{"formula": "MgRu4Ga3", "sg": "R-3m", "xc": "r²SCAN", "mean atomic volume [Å^3/atom]": 13.8}
{"formula": "Al3 Ni1 Y1", "sg": "Pnma", "case": "uniaxial strain ε = +0.75% along [010]", "xc": "PET-OMAD-S (machine-learned potential)", "mean atomic volume [Å^3/atom]": 17.2}
{"formula": "B2PN", "sg": "Cmm2", "case": "Pmm2 order with 67% unlike pairs", "xc": "GFN1-xTB (tight binding)", "mean atomic volume [Å^3/atom]": 12.7}
{"formula": "Ge4 S1 Se1 Te2", "sg": "C2/m", "xc": "PET-OMat-S (machine-learned potential)", "mean atomic volume [Å^3/atom]": 24.2}
{"formula": "Ni3Au3Sn2", "sg": "Pm", "xc": "GGA-PBEsol", "mean atomic volume [Å^3/atom]": 15.4}
{"formula": "Na2 S1 Se3 Ta2", "sg": "P3m1", "xc": "MS-B86bl", "mean atomic volume [Å^3/atom]": 19.8}
{"formula": "Al3 Co4 Cr1", "sg": "P4/mmm", "xc": "LDA", "mean atomic volume [Å^3/atom]": 10.9}
{"formula": "Pb7 Se8 Sn1", "sg": "Fm-3m", "case": "(001) biaxial strain, ε = +1%", "xc": "GGA-PBEsol", "mean atomic volume [Å^3/atom]": 28.6}